According to RPBE//rev-vdW-DF2, adsorbed layer of O atoms on Ir(211) (1.09 nm² cell) has a mean energy of formation per adsorbate from O2(g) at 14.6 per nm² of -1.05 eV and a mean energy of formation per adsorbate from O2(g) at 16.4 per nm² of -0.97 eV.
At the B3LYP-D4/C-PCM level, the third transition state in the aqueous cleavage of the Si-H bond of SiH(SiH3)2-H (a cluster model of silicon) by OH⁻ (4 further explicit waters, etchant at 1 mol/L, associative path; at this point: H transfer) shows an internuclear distance of the scissile Si–H bond to the leaving group of 3.259 Å and an imaginary frequency (absolute value) of 746 cm^-1.